DFT results

Na2NiZnO4 (P2/m) was studied in PBEsol, where its density of electronic states g(E) within roughly 0.2 eV on either side of the Fermi level equals 0.372 states/eV per atom, its G_Hill equals 63.07 GPa, its VRH-averaged elastic modulus E equals 161.1 GPa, its polycrystalline Poisson's ratio ν (Hill average) equals 0.277, its polycrystalline longitudinal sound velocity equals 6.516 km/s and its polycrystalline shear wave velocity equals 3.620 km/s.
Within HSE06, C15 NbCr2 (Fd-3m) is found to have a density of electronic states g(E) within roughly 0.2 eV on either side of the Fermi level of 0.599 states/eV per atom.
Within vdW-DF, the Ti-Pt compound Ti5Pt3 (P-4m2) is found to have a density of electronic states g(E) within roughly 0.2 eV on either side of the Fermi level of 0.774 states/eV per atom.
MnRh2Al3 (P4/mmm) (-0.75% biaxial strain in the (001) plane) was studied in revTPSS, where its density of electronic states g(E) within roughly 0.2 eV on either side of the Fermi level equals 0.300 states/eV per atom, its spin polarisation near the Fermi level equals -1.92 % and its maximum local spin moment equals 2.460 μB.
Cu2HfP2 (copper hafnium phosphide) (P-3m1) (at 2 gigapascals) was studied in HSE06, where its density of electronic states g(E) within roughly 0.2 eV on either side of the Fermi level equals 0.076 states/eV per atom.
cobalt(II) telluride (P6_3/mmc) was studied in HSE06, where its density of electronic states g(E) within roughly 0.2 eV on either side of the Fermi level equals 0.313 states/eV per atom and its ⟨vF⟩ equals 5.564 10⁵ m/s.
Nb2Si (niobium silicide) (P6_3/mmc) (same cell size and shape as Hf2Si) was studied in vdW-DF3-opt2, where its density of electronic states g(E) within roughly 0.2 eV on either side of the Fermi level equals 0.947 states/eV per atom.
the Nb-Pt-Pd compound Nb2PtPd (I4/mmm) was studied in N12, where its density of electronic states g(E) within roughly 0.2 eV on either side of the Fermi level equals 0.750 states/eV per atom and its ⟨vF⟩ equals 5.210 10⁵ m/s.
the Ti-Ni-Au compound TiNi4Au (F-43m) was studied in r2SCAN, where its density of electronic states g(E) within roughly 0.2 eV on either side of the Fermi level equals 0.611 states/eV per atom.
Within HSE12s, Ti2CuGe (titanium copper germanide) (P4/mmm) is found to have a density of electronic states g(E) within roughly 0.2 eV on either side of the Fermi level of 0.661 states/eV per atom and a ⟨vF⟩ of 3.341 10⁵ m/s.
Within HSEsol, the Hf-Cu compound HfCu2 (P6/mmm) (+2.25% biaxial (0001) strain at constant perpendicular cell length) is found to have a density of electronic states g(E) within roughly 0.2 eV on either side of the Fermi level of 0.397 states/eV per atom, a ⟨vF⟩ of 5.476 10⁵ m/s and an average of the two in-plane principal stresses (tension taken as positive) of 7.364 GPa.
NbPdGe (niobium palladium germanide) (I4/mmm) was studied in r2SCAN, where its density of electronic states g(E) within roughly 0.2 eV on either side of the Fermi level equals 0.510 states/eV per atom, its intraband plasma frequency ωp (isotropic average) equals 2.710 eV, its Drude plasma frequency for light polarized in the basal plane equals 2.651 eV, its intraband plasma energy for polarisation parallel to the c axis equals 2.825 eV, its ρ0λ averaged over transport directions equals 23.93 10⁻¹⁶ Ω m² and its basal-plane ρλ equals 23.44 10⁻¹⁶ Ω m².
the V-Nb compound VNb (Cmmm) was studied in N12-SX, where its density of electronic states g(E) within roughly 0.2 eV on either side of the Fermi level equals 1.100 states/eV per atom and its ⟨vF⟩ equals 5.920 10⁵ m/s.
the La-Au-Ag compound La2AuAg3 (Pmm2) (at 1 gigapascals) was studied in LDA, where its density of electronic states g(E) within roughly 0.2 eV on either side of the Fermi level equals 0.834 states/eV per atom.
Within revTPSS, Zr2N2Te (P63/mmc) (at 5 GPa) is found to have a density of electronic states g(E) within roughly 0.2 eV on either side of the Fermi level of 0.100 states/eV per atom.
Within LDA, the Mg-Ni compound MgNi (P4/mmm) is found to have a density of electronic states g(E) within roughly 0.2 eV on either side of the Fermi level of 0.355 states/eV per atom and a ⟨vF⟩ of 6.078 10⁵ m/s.
Within WC, AgTlSe2 (silver thallium selenide) (R-3m) (biaxially strained by -1.2% in the (11-20) plane) is found to have a density of electronic states g(E) within roughly 0.2 eV on either side of the Fermi level of 0.623 states/eV per atom and a ⟨vF⟩ of 5.641 10⁵ m/s.
Within AM05, LaYCo (Immm) (at 8 GPa) (remark: doubtful: the average over energy may be far from the value at the Fermi level itself, and can even change the other way) is found to have a density of electronic states g(E) within roughly 0.2 eV on either side of the Fermi level of 0.908 states/eV per atom.
Within BEEF-vdW, Nb2CN (I41/amd) is found to have a density of electronic states g(E) within roughly 0.2 eV on either side of the Fermi level of 0.462 states/eV per atom.
Within SCAN, Hf4SiC2P (P-6m2) is found to have a density of electronic states g(E) within roughly 0.2 eV on either side of the Fermi level of 0.298 states/eV per atom.
the Nb-V-Mn compound Nb2VMn3 (P4/mmm) (biaxially strained by +1% in the (110) plane) was studied in SOGGA, where its density of electronic states g(E) within roughly 0.2 eV on either side of the Fermi level equals 0.378 states/eV per atom, its ΔE vs. the undeformed cell equals 2.944 meV/atom and its average of the two in-plane principal stresses (tension taken as positive) equals 3.762 GPa.
BaRhCoSb2 (barium rhodium cobalt antimonide) (I-4m2) was studied in PBEsol, where its density of electronic states g(E) within roughly 0.2 eV on either side of the Fermi level equals 0.700 states/eV per atom, its spin polarisation near the Fermi level equals -1.74 %, its G_Hill equals 29.15 GPa, its VRH-averaged elastic modulus E equals 76.29 GPa, its elastic stiffness constant C11 equals 128.6 GPa and its elastic stiffness constant C12 equals 44.00 GPa.
Within PBEsol, the In-Cu compound InCu (Cmcm) is found to have a density of electronic states g(E) within roughly 0.2 eV on either side of the Fermi level of 0.342 states/eV per atom, a ⟨vF⟩ of 10.65 10⁵ m/s, an intraband plasma frequency ωp (isotropic average) of 8.447 eV and a ρ0λ averaged over transport directions of 8.626 10⁻¹⁶ Ω m².
Within r2SCAN+SOC, the Ti-Mo-Ru compound TiMoRu (P4/nmm) is found to have a density of electronic states g(E) within roughly 0.2 eV on either side of the Fermi level of 0.705 states/eV per atom.